DFT results

Calculations on Ru at the Σ13 (320)[001] symmetric tilt grain boundary in fcc Cu (substituting for Cu, 1.45 solute atoms per nm²) with PBEsol + Landauer transport (remark: the same calculation in r2SCAN missed its lab check on pure metals' clean boundaries; what a magnetic solute adds depends strongly on the functional; the functionals differ on the solute's moment; may not be converged; its magnetic state is unsure) yield a specific resistance of the spin-up channel of 0.590 fΩ m² and an AR_↓ of 0.590 fΩ m².